Calculated properties

CO adsorbed on bare Si(100), with buckled dimers (p(2×2)), coverage 0.85 per nm², intact / rev-vdW-DF2//r2SCAN+rVV10 (remark: the same calculation in r2SCAN+rVV10 missed its lab check) / adsorption energy (negative if bound) -0.99 eV
reaction of the SiO2 model cluster Si(OSiH3)(OH)2-OSiH3 with two molecules of HF in water that breaks the Si–O bond, 3 further explicit waters, etchant at 1 mol/L, its parts already together, associative path / PBE0-D3(BJ)/SMD//B3LYP-D4 (remark: this method missed its lab check) / Gibbs energy of the reactant complex relative to the separated reactants (25 °C) 25.3 kJ/mol / Gibbs energy of the first transition state relative to the separated reactants (Si-F forms and H transfer, 25 °C) 65.6 kJ/mol / Gibbs energy of the first intermediate relative to the separated reactants (adduct, 25 °C) 44.7 kJ/mol / Gibbs energy of the second intermediate relative to the separated reactants (adduct, 25 °C) 45.4 kJ/mol / Gibbs energy of the third transition state relative to the separated reactants (Si-O breaks, 25 °C) 48.8 kJ/mol / Gibbs energy of the product complex relative to the separated reactants (25 °C) 15.7 kJ/mol
centrosymmetric orthorhombic (Pbcn) Hf0.5Zr0.5O2 with Y dopants on 6.25% and Ta dopants on 6.25% of the metal sites, stress-free, one quasi-random Hf14Zr14Y2Ta2O64 cell / DFT (PBEsol) (remark: not checked against measurements) / shortest edge of the pseudocubic cell 4.955 Å / middle edge of the pseudocubic cell 5.205 Å / longest edge of the pseudocubic cell 5.703 Å
Ta in place of Hf at the 180° domain wall on (010) in polar orthorhombic (Pca21) HfO2, with the tetragonal pattern reversed and the polar layers in register, which is locally Pbca, charge +1, defect at (0, 0, 0) of the non-polar parent's cell, one defect per 53 Å² of wall / LDA on r2SCAN+rVV10 geometries (remark: not checked against measurements; uncorrected for its images' field, which can attract the wall) / binding energy to the wall (positive if they attract) -0.003 eV / size of its energy difference between the two domains 0.000 eV
InSb [F-43m], intrinsic stacking fault on (111), under 2% compressive biaxial strain in the plane, repeated every 54 Å / TASK on r2SCAN geometries (remark: not checked against measurements; a shift away from the gap comes only from the repetition) / calculated band gap narrowing -0.001 eV / valence band edge relative to the perfect crystal's 0.008 eV / conduction band edge relative to the perfect crystal's 0.010 eV
intermetallic Al3Hf [I4/mmm], aluminum atoms randomly occupying hafnium lattice sites, D022 structure, 6.2 per 100 lattice sites, or 25% of the Hf sites / DFT (PBEsol) / typical distance from Hf to the nearest Hf 3.91 Å / typical distance from Hf to the nearest Al 2.78 Å / typical distance from Al to the nearest Al 2.77 Å
the transition state of the gas-phase ligand exchange RhF6 + AlCl3 → RhClF5 + AlCl2F, quartet path, step 1 of 2 / ωB97X-D3(BJ) / Al-F distance (bond that the reaction forms) 1.74 Å / Al-F Mayer bond order (bond that the reaction forms) 0.81
molybdenum [Im-3m], Ti_Mo-N_i pair, 108-site supercell, 2.15 Å apart, sharing 4 host neighbours, N beside 5 Mo / r2SCAN meta-GGA (remark: not checked against measurements; the interaction reaches far, so further shells and periodic images may matter) / binding energy (positive if they attract) 0.452 eV
Σ29 (520)[001] symmetric tilt grain boundary in rock-salt TiN / RPBE (remark: not checked against measurements) / work of separation 1.53 J/m²
initially clean amorphous HfO2 with 0.8 O atoms per nm² each replaced by 2 F, 1.20 nm² cell / HSE06//r2SCAN+rVV10 (remark: one patch of a glass that a learned potential made) / highest occupied level of the slab's upper half (relative to vacuum) -8.07 eV / lowest unoccupied level of the slab's upper half (relative to vacuum) -2.59 eV
tetragonal (P42/nmc) Hf0.5Zr0.5O2 with Gd on 12.5% of the cation sites and compensating vacancies on 3.12% of the O sites, stress-free, one quasi-random Hf14Zr14Gd4O62 cell / DFT (PBEsol) (remark: the same calculation in r2SCAN+rVV10 missed its lab check; the tetragonal cell is distorted, and is tetragonal only on average; nearer to cubic than to tetragonal) / mean static permittivity (at fixed strain) 32.3 / lowest principal static permittivity (at fixed strain) 27.1 / middle principal static permittivity (at fixed strain) 33.3 / highest principal static permittivity (at fixed strain) 36.4
amorphous ternary oxide containing indium and gallium in a mole ratio of 1 to 2, Ga atom (bonded to 4 O at 1.80 to 1.86 Å), defect-free, quenched sample 1 / r2SCAN meta-GGA (remark: such values missed their lab check; a learned potential made the glass) / quadrupole coupling C_Q of ⁷¹Ga 19.8 MHz / field-gradient asymmetry η 0.70
amorphous ternary oxide containing indium and gallium in a mole ratio of 1 to 1, O atom (bonded to 2 In and 1 Ga; 3.71 Å from the defect) at interstitial H (charge -1; as a hydroxyl; nearest metals Ga at 2.4 Å, Ga at 2.5 Å, Ga at 2.5 Å, Ga at 2.8 Å and In at 2.9 Å) / r2SCAN meta-GGA (remark: such values missed their lab check; a learned potential made the glass; it may ionize in a larger cell; metals trap two of the electrons, and in HSE06 such forms are almost never as stable as charge +1; includes a lasting rearrangement of the glass) / quadrupole coupling C_Q of ¹⁷O 5.48 MHz / field-gradient asymmetry η 0.39
a-Al2O3 slab with 7.2 surface OH per nm², reaction Mo(CO)6 → Mo(CO)5* + CO at a full inhibitor layer of ethanol (bound by EtOH + OH* → C2H5O* + H2O; 5.4 per nm²), 1.11 nm² cell, gas at 10 Pa / transition-state theory on ωB97M-V//r2SCAN+rVV10 (remark: not checked against measurements; a higher saddle may lie on the way; a surface atom is drawn up, over an unknown barrier; an unconfirmed saddle; one patch of a glass that a learned potential made; the slab has a lower form; with estimated vibrations) / log10 of the rate constant of the reaction from the adsorbed state in s⁻¹ (250 °C) -15.0
polar orthorhombic (Pca21) ZrO2 with Ge on 6.25% of the cation sites, (001) film at 0% biaxial strain, one quasi-random Zr30Ge2O64 cell, uniform polarization reversal through the tetragonal structure / r2SCAN+rVV10 / mean travel of the anions relative to the cations 0.473 Å / effective charge of an anion over its travel -1.94 e
amorphous SiO2 with 4.1 OH per nm², reaction O-H* + SiH2(NEt2)2 → O-SiH(NEt2)2* + H2 (SiH2(NEt2)2 = bis(diethylamino)silane), 1.45 nm² cell / r2SCAN+rVV10 (remark: one patch of a glass that a learned potential made; the slab has a lower form) / Bader charge of the reacting O atom at the transition state -1.56 e / Bader charge of the reacting Si atom at the transition state 3.08 e
zincblende gallium arsenide, nearest-neighbor H_i–Cu_Ga pair, in its lowest form at each charge / r2SCAN meta-GGA / transition level above valence band (0/-1) 0.11 eV / pressure coefficient of the transition level's height above the valence band (0/-1) -3 meV/GPa / pressure coefficient of the transition level's depth below the conduction band (0/-1) 113 meV/GPa
Ge-Sn bond breaking by HF(aq) in GeSn modeled as a GeH3-SnH3 cluster, 3 further explicit waters, etchant at 1 mol/L, direct path with no adduct / LC-ωPBE-D3(BJ)/SMD//B3LYP-D4 (remark: this method missed its lab check) / Gibbs energy of the reactant complex relative to the separated reactants (25 °C) 28.9 kJ/mol / Gibbs energy of the first transition state relative to the separated reactants (Ge-F forms, Ge-Sn breaks and 2 H transfers, 25 °C) 152.8 kJ/mol / Gibbs energy of the intermediate relative to the separated reactants (with the bond broken and a new group on the center, 25 °C) 154.4 kJ/mol / Gibbs energy of the second transition state relative to the separated reactants (2 H transfers, 25 °C) 152.6 kJ/mol / Gibbs energy of the product complex relative to the separated reactants (25 °C) 43.7 kJ/mol
gas-phase ion-pair formation e⁻ + SeH(OEt) → SeH⁻ + OEt⁺ (rearranged) + e⁻ / B2GP-PLYP-D3(BJ)//ωB97X-D3(BJ) (remark: not checked against measurements) / thermochemical threshold energy at 0 K 6.35 eV
gas-phase dissociative electron attachment e⁻ + BMe2(SiCl3) → BMe(SiCl3) + CH3⁻ / ωB97M-V//ωB97X-D3(BJ) (remark: not checked against measurements) / thermochemical threshold energy at 0 K 4.37 eV
clean (110) facet of W, reaction MoCp2H2 → C10H11Mo* + H* (by C-H scission; MoCp2H2 = bis(cyclopentadienyl)dihydridomolybdenum) at a full inhibitor layer of bis(dimethylamino)dimethylsilane (bound by SiMe2(NMe2)2 → SiC4H12N* + C2H6N*; 1.3 per nm²), 1.48 nm² cell, gas at 10 Pa / transition-state theory on optB88-vdW//r2SCAN+rVV10 (remark: not checked against measurements; an unconfirmed saddle; assumes that the H is carried off; other bonds change too; the inhibitors move aside, over an unknown barrier; the top may be a constrained point on the way into the layer; with estimated vibrations) / log10 of the net rate per site in s⁻¹, ignoring competing reactions (150 °C) -5.4 / log10 of the net rate per site in s⁻¹, ignoring competing reactions (250 °C) -4.6 / log10 of the net rate per site in s⁻¹, ignoring competing reactions (350 °C) -4.0
hexagonal wurtzite AlN containing boron on 16.7% of cation sites, arranged as whole columns along [0001], stress-free, Al40B8N48 cell / DFT-LDA (remark: the same calculation in r2SCAN+rVV10 missed its lab check) / electromechanical coupling kt² 7.7 %
the Cu adatom on Al/Cu-terminated C2/m CuAl(001), ideal cut, lowest-energy termination, cell with β = 125° / r2SCAN meta-GGA (remark: not checked against measurements) / effective formation energy (against the bulk, stoichiometric crystal at 300 °C) 0.94 eV
a C vacancy with 3 N in place of 3 Si beside it near the interface of SiO2 on the polar faces of 4H-SiC, 3.8 Å into the 4H-SiC from interface 1, the Si face, (0001), of 4H-SiC against SiO2 / HSE06 hybrid DFT (remark: one site in one model) / net spin moment (charge state +4) 1 μB / largest Hirshfeld spin of one atom, on C (charge state +4) 0.46 μB